scission of surface-bound CH3NH into surface-bound CH3 and NH on the Co/Si termination of CoSi2(110) by harmonic transition-state theory on RPBE//rev-vdW-DF2 → log10(kf/s⁻¹) at 200 °C -8.6, log10(kf/s⁻¹) at 300 °C -4.8, log10(kf/s⁻¹) at 400 °C -2.1, common logarithm of the rate constant of the back reaction in s⁻¹ per site, at 300 °C and unit coverages -8.0